Mg4AsPN6 [Cm] | vdW-DF-cx (remark: doubtful: it includes the strain energy of another functional's geometry) | Mg2PN3–Mg2AsN3 mixing energy (Cmc21 endmembers as reference) 6.846 meV per atom